DFT results

According to GFN1-xTB (tight binding), ordered In0.5Al0.5P in P3m1 (under biaxial strain of +2% in the (11-20) plane, other dimensions fixed) has a strain energy per atom of 9.226 meV atom⁻¹ and an average in-plane stress (tensile positive) of 2.979 GPa.
According to DFT-PBE, VNbCN in P3m1 (ε_biax = +1.5% in the (11-20) plane) has a calculated Eg of 0.00 eV.